Computed values

At the GGA-PBE level, thortveitite-type Sc2Si2O7 shows a bulk modulus B0 of 158 GPa.
According to DFT-LDA, trigonal HfMoCN (space group P3m1) has a bulk modulus B0 of 319 GPa.